CF2ICF2 + I channel of gas-phase CF2ICF2I dissociation, parent molecule: tetrafluoro-1,2-diiodoethane by B2GP-PLYP-D3(BJ)//ωB97X-D3(BJ) (remark: not checked against measurements) -> dissociation energy at 0 K 2.09 eV
the gas-phase dissociation CH2C≡CH → CH2C + CH, parent molecule: propargyl radical by r2SCAN-D4//ωB97X-D3(BJ) (remark: not checked against measurements) -> dissociation energy at 0 K 7.25 eV